Calculated properties

compound & system & method & remark & Fermi level below the valence band edge (undoped host with as many holes in rigid bands) [eV] & density of states at the Fermi level (undoped host with as many holes in rigid bands) [per eV per cm³] \\
\hline
InP (F-43m) with Ca on 3.12% of the In sites (6.1×10²⁰ cm⁻³) & periodic array of neutral dopants, at the undoped r2SCAN+rVV10 lattice, no spin-orbit coupling & TASK on r2SCAN geometries & not checked against measurements & 0.183 & 5.1e+21 \\